First-principles data

With r²SCAN, we obtain for B on Si's site next to a vacancy of O in α-quartz SiO2 (P3221) (charge +1, C1 symmetry, atom: the defect's B, with 3 O as neighbours) a maximum eigenvalue of the atom's 3×3 on-site Hessian block (all other atoms frozen) of 52.5 eV/Å², a middle eigenvalue of the on-site force-constant matrix with all other atoms held fixed of 49.7 eV/Å² and an on-site force constant along the softest direction (all other atoms fixed) of 15.5 eV/Å². With r²SCAN, we obtain for interstitial H in cubic Sc2O3 (Ia-3) (charge +1, C1 symmetry, atom: the defect's H, with 1 O and 1 Sc as neighbours) a maximum eigenvalue of the atom's 3×3 on-site Hessian block (all other atoms frozen) of 33.1 eV/Å², a middle eigenvalue of the on-site force-constant matrix with all other atoms held fixed of 4.27 eV/Å², an on-site force constant along the softest direction (all other atoms fixed) of 2.70 eV/Å² and a harmonic ZPE(H) − ZPE(D) of 87 meV. Calculations on the Cl_{i}-C_{Si} associate in diamond cubic Si (charge -1, Cs but nearly C3v symmetry, atom: the defect's Cl, with 1 Si and 1 C as neighbours) with r²SCAN yield a maximum eigenvalue of the atom's 3×3 on-site Hessian block (all other atoms frozen) of 24.7 eV/Å², a middle eigenvalue of the on-site force-constant matrix with all other atoms held fixed of 1.09 eV/Å² and an on-site force constant along the softest direction (all other atoms fixed) of 1.06 eV/Å². Calculations on the H_{i}-Mg_{Zn} associate in wurtzite ZnO (P63mc) (charge +1, Cs symmetry, atom: the defect's Mg, with 4 O as neighbours) with r²SCAN yield a maximum eigenvalue of the atom's 3×3 on-site Hessian block (all other atoms frozen) of 15.1 eV/Å², a middle eigenvalue of the on-site force-constant matrix with all other atoms held fixed of 14.2 eV/Å² and an on-site force constant along the softest direction (all other atoms fixed) of 11.7 eV/Å². With r²SCAN, we obtain for the C_{O}-C_{O} associate in monoclinic HfO2 (charge 0, at a 4-fold site of O and a 3-fold site of O, C1 symmetry, atom: the other of the defect's two C, with 1 C and 3 Hf as neighbours) a maximum eigenvalue of the atom's 3×3 on-site Hessian block (all other atoms frozen) of 43.4 eV/Å², a middle eigenvalue of the on-site force-constant matrix with all other atoms held fixed of 24.3 eV/Å² and an on-site force constant along the softest direction (all other atoms fixed) of 6.72 eV/Å². With r²SCAN, we obtain for N_{i} in 3C-SiC (F-43m) (3C polytype, charge +2, C2v symmetry, atom: the defect's N, with 1 C and 2 Si as neighbours) a maximum eigenvalue of the atom's 3×3 on-site Hessian block (all other atoms frozen) of 61.7 eV/Å², a middle eigenvalue of the on-site force-constant matrix with all other atoms held fixed of 19.3 eV/Å² and an on-site force constant along the softest direction (all other atoms fixed) of 6.16 eV/Å². With r²SCAN, we obtain for the C_{N}-B_{Si} associate in β-Si3N4 (P63/m) (charge +1, C1 symmetry, atom: the defect's C, with 1 N and 2 Si as neighbours) a maximum eigenvalue of the atom's 3×3 on-site Hessian block (all other atoms frozen) of 31.5 eV/Å², a middle eigenvalue of the on-site force-constant matrix with all other atoms held fixed of 21.8 eV/Å² and an on-site force constant along the softest direction (all other atoms fixed) of 11.3 eV/Å². Calculations on the N_{O}-N_{O} associate in ZnGaInO4 (P2/m) (Ga and Zn ordered in rows, charge +2, C1 symmetry, atom: the other of the defect's two N, with 1 N, 1 Ga and 2 Zn as neighbours) with r²SCAN (remark: the ground state's spin is unsure) yield a maximum eigenvalue of the atom's 3×3 on-site Hessian block (all other atoms frozen) of 48.8 eV/Å², a middle eigenvalue of the on-site force-constant matrix with all other atoms held fixed of 10.6 eV/Å² and an on-site force constant along the softest direction (all other atoms fixed) of 8.15 eV/Å².